DFT results

We ran vdW-DF-cx on rock-salt indium mononitride in No. 225 (remark: doubtful) and found that its DOS within ~0.2 eV of E_F is 0.022 states/eV per atom.
When C₂NbSi₂Ti₃ in No. 25 is calculated with LDA, the DOS within ~0.2 eV of E_F is 0.661 states/eV per atom.
We ran PBEsol on AgPb₂Sn₂ in No. 37 and found that its DOS within ~0.2 eV of E_F is 0.486 states/eV per atom.
When W4Mo3 in C2/m (+1.5% uniaxial strain along [001], other dimensions held) is calculated with PBEsol, the DOS within ~0.2 eV of E_F is 0.536 states/eV per atom, the E_strain is 4.641 meV per atom and the axial stress under uniaxial loading (tensile positive) is 6.778 GPa.
We ran WC on VC in P-6m2 (+2% biaxial strain in the (0001) plane, other dimensions held) and found that its DOS within ~0.2 eV of E_F is 0.682 states/eV per atom, its average Fermi velocity is 2.744 10⁵ m/s, its spin polarization near the Fermi level is -6.17 %, its largest on-site spin moment is 0.660 Bohr magnetons, its E_strain is 13.30 meV per atom and its mean in-plane normal stress in the tension-positive convention is 11.35 GPa.
When ordered Zr₀.₅Ti₀.₅Sn in No. 31 (-0.75% biaxial strain in the (010) plane) is calculated with r2SCAN, the DOS within ~0.2 eV of E_F is 0.367 states/eV per atom, the E_strain is 0.884 meV per atom and the mean in-plane normal stress in the tension-positive convention is -0.929 GPa.
When ordered W₀.₂₅Mo₀.₇₅N in No. 42 is calculated with PBE, the DOS within ~0.2 eV of E_F is 0.551 states/eV per atom.
We ran PBEsol on MoP in P-6m2 (-3% biaxial strain in the (0001) plane) and found that its DOS within ~0.2 eV of E_F is 0.350 states/eV per atom, its average Fermi velocity is 6.845 10⁵ m/s, its E_strain is 32.72 meV per atom and its mean in-plane normal stress in the tension-positive convention is -12.60 GPa.
We ran r2SCAN+rVV10 on CNTaZr in No. 156 (-1.5% biaxial strain in the (0001) plane, other dimensions held) and found that its DOS within ~0.2 eV of E_F is 0.205 states/eV per atom and its average Fermi velocity is 5.549 10⁵ m/s.
When ordered Si₀.₅Ge₀.₅ in No. 194 is calculated with LDA, the DOS within ~0.2 eV of E_F is 0.342 states/eV per atom and the average Fermi velocity is 11.93 10⁵ m/s.
We ran LDA on CuO₄Sn₂Zn in No. 99 (remark: doubtful) and found that its DOS within ~0.2 eV of E_F is 0.309 states/eV per atom.
When CN₃Nb₄ in No. 6 (-1% biaxial strain in the (100) plane) is calculated with LDA, the DOS within ~0.2 eV of E_F is 0.458 states/eV per atom.
We ran PBEsol on CoO₂Pd delafossite (at 12 GPa) and found that its DOS within ~0.2 eV of E_F is 0.169 states/eV per atom and its average Fermi velocity is 5.015 10⁵ m/s.
When ordered W₀.₅Mo₀.₅NBr in No. 187 (on the lattice of WMoN2Cl2) is calculated with vdW-DF-cx, the DOS within ~0.2 eV of E_F is 0.620 states/eV per atom.
We ran PBEsol on AgCoCuSn in No. 216 (on the lattice of AgCuAuSn) and found that its DOS within ~0.2 eV of E_F is 0.878 states/eV per atom, its average Fermi velocity is 3.392 10⁵ m/s, its spin polarization near the Fermi level is -55.48 % and its largest on-site spin moment is 1.285 Bohr magnetons.
When PtS₄Ta in No. 10 is calculated with LDA, the DOS within ~0.2 eV of E_F is 0.553 states/eV per atom.
We ran PBEsol on rubidium graphite in No. 191 (+2% biaxial strain in the (0001) plane) and found that its DOS within ~0.2 eV of E_F is 0.227 states/eV per atom and its mean in-plane normal stress in the tension-positive convention is 12.48 GPa.
We ran PBEsol on ScInP2 in P4/mmm and found that its DOS within ~0.2 eV of E_F is 0.338 states/eV per atom and its average Fermi velocity is 5.477 10⁵ m/s.
When CoRh in No. 221 is calculated with PBEsol (remark: doubtful), the DOS within ~0.2 eV of E_F is 1.623 states/eV per atom, the average Fermi velocity is 2.908 10⁵ m/s, the largest on-site spin moment is 2.019 Bohr magnetons and the E − E(Pm) is 136.1 meV per atom.
When In2FeF4 in I4/mmm is calculated with r2SCAN, the DOS within ~0.2 eV of E_F is 0.563 states/eV per atom, the spin polarization near the Fermi level is -93.32 % and the largest on-site spin moment is 3.477 Bohr magnetons.
We ran PBEsol on rock-salt tin monoarsenide and found that its DOS within ~0.2 eV of E_F is 0.311 states/eV per atom, its average Fermi velocity is 15.12 10⁵ m/s, its Voigt–Reuss–Hill shear modulus is 35.98 GPa, its Young's modulus (Voigt–Reuss–Hill average) is 92.84 GPa, its elastic modulus C11 is 162.8 GPa and its elastic modulus C12 is 29.17 GPa.
We ran RPBE on Ge₂HfNi in No. 26 (+1% biaxial strain in the (001) plane) and found that its DOS within ~0.2 eV of E_F is 0.559 states/eV per atom.
We ran rSCAN on stage-1 C₆Li and found that its DOS within ~0.2 eV of E_F is 0.151 states/eV per atom.
When GeIrPt₃Si₃ in No. 6 (at 16 GPa) is calculated with TPSS, the DOS within ~0.2 eV of E_F is 0.210 states/eV per atom.
We ran r2SCAN on As₂GaPZn₃ in No. 187 (on the lattice of Zn3InPAs2) and found that its DOS within ~0.2 eV of E_F is 0.536 states/eV per atom.
We ran revTPSS on C₅Hf₂Ta₃ in No. 166 (-1% uniaxial strain along [1-100]) and found that its DOS within ~0.2 eV of E_F is 0.248 states/eV per atom.
We ran PBE on Heusler CuRh2Sn in Fm-3m and found that its DOS within ~0.2 eV of E_F is 0.401 states/eV per atom, its average Fermi velocity is 5.081 10⁵ m/s, its Drude ħω_p (rms average over x, y and z) is 4.847 eV and its orientationally averaged ρλ figure of merit is 13.77 10⁻¹⁶ Ω m².
When Co₆TaTi in No. 123 (-3% uniaxial strain along [100]) is calculated with PBE, the DOS within ~0.2 eV of E_F is 1.094 states/eV per atom.
When ordered Ba₀.₅Sr₀.₅MoO₃ in No. 123 (+2% biaxial strain in the (110) plane) is calculated with PBEsol, the DOS within ~0.2 eV of E_F is 0.366 states/eV per atom and the mean in-plane normal stress in the tension-positive convention is 6.507 GPa.
When CuSTeZn in No. 160 is calculated with rSCAN, the DOS within ~0.2 eV of E_F is 0.387 states/eV per atom and the average Fermi velocity is 4.786 10⁵ m/s.
When GaMn in No. 123 (on the lattice of TiGa) is calculated with WC, the DOS within ~0.2 eV of E_F is 0.613 states/eV per atom, the average Fermi velocity is 4.322 10⁵ m/s, the spin polarization near the Fermi level is -31.63 % and the largest on-site spin moment is 2.954 Bohr magnetons.
We ran PBEsol on rutile chromium(IV) oxide (started as rutile) and found that its DOS within ~0.2 eV of E_F is 0.255 states/eV per atom, its spin polarization near the Fermi level is 100 % and its largest on-site spin moment is 1.717 Bohr magnetons.